Computed values

## CdTe (F-43m) with Cu on 3.12% of the Cd sites (4.5×10²⁰ cm⁻³), periodic array of neutral dopants, at the undoped r2SCAN+rVV10 lattice, no spin-orbit coupling
TASK on r2SCAN geometries results
remark: not checked against measurements
free-hole count per dopant: 1

## Si (Fd-3m) doped with 0.781 at.% substitutional Be (3.9×10²⁰ cm⁻³), periodic array of neutral dopants, at the undoped r2SCAN lattice, no spin-orbit coupling
HSE06 on r2SCAN geometries results
remark: not checked against measurements
free-hole count per dopant: 2
calculated undoped host band gap: 1.143 eV